Simulation summary

ordered In0.25Ga0.25Al0.5As0.75Sb0.25 (P2_1), under 1.5 GPa by HSE06 hybrid DFT -> calculated energy band gap 1.51 eV